Computed values

PET-OMat-S (machine-learned potential) predicts that Heusler Ag₂LiSn has a K0 of 59 GPa.

PBE gives Fe₃Ta (space group Fm3̄m, cubic) a K0 of 213 GPa.